{"compound": "reaction Rh(acac)(cod)* → Rh(cod)* + acac* on Rh(111) precovered with 10.2 Si per nm²", "system": "1.57 nm² cell, acac: acetylacetonate, cod: 1,5-cyclooctadiene", "method": "harmonic transition-state theory on rev-vdW-DF2", "remark": "this method missed its lab check on clean surfaces' barriers; a bond is so stretched that an adsorbate may be little more than its pieces; an adsorbed state may be short-lived; only an estimate, as no saddle converged; may be too fast, as any rise to the separated fragments isn't counted", "log10(k_f/s⁻¹) at 200 °C": 9.4, "log10(k_f/s⁻¹) at 300 °C": 10.0, "log10(k_f/s⁻¹) at 400 °C": 10.4}